At the LDA level, Cr2SiO4 [Fddd] (-1.5% uniaxial strain along [001]) shows a largest single-site spin moment (m_max) of 3.398 Bohr magnetons.
According to PBE, Lu4AlNbO10 [Cc] (-1.2% (100) biaxial strain) has a volume of 14.3 Å³ per atom.
At the r2SCAN level, ZrSiC2 [P6_3mc] shows a theoretical band-gap energy of 1.12 eV.
At the PBE level, OsCoSb4 [P2/m] (remark: doubtful) shows a N(E) within ~0.2 eV of EF of 0.172 states/eV per atom.
According to B3LYP, zinc-blende CuI has a theoretical band-gap energy of 3.26 eV. When it is measured, the band gap is 2.95 eV (sphalerite, 298 K, direct).
According to Stillinger-Weber (force field), ordered Cd0.5Zn0.5Se0.5Te0.5 [P3m1] (uniaxial [11-20] strain of -0.8%) has a lowest optical phonon frequency at Γ (imaginary shown as negative) of 68.82 cm⁻¹.
At the rigid-ion Morse (force field) level, Ba2TiSnO6 [P4/mmm] (+2.4% biaxial strain in the (001) plane) shows a strain-induced change in total energy of 11.40 meV/atom and an average in-plane normal stress (+ tensile, − compressive) of 5.441 GPa.
At the HSE06@PBE level, GeSi2O6 [C2] (+3% shear strain between [010] and [100]) shows a theoretical band-gap energy of 6.68 eV.
According to PBEsol, In3AlGa2N6 [P31m] (uniaxial [0001] strain of -3%) has a conduction-band effective mass of 0.10 m0.
According to PBE, PbSnSTe [R3m] (-1.2% (11-20) biaxial strain) has a volume of 29.4 Å³ per atom.
At the r2SCAN level, VW2 [Fmmm] (+1.6% (001) biaxial strain) shows a theoretical band-gap energy of 0.00 eV.
According to PBEsol, a two-dimensional crystal of Sn3S4Se2 (lattice parameters set to W3S4Se2 values) has a N(E) within ~0.2 eV of EF of 0.271 states/eV per atom.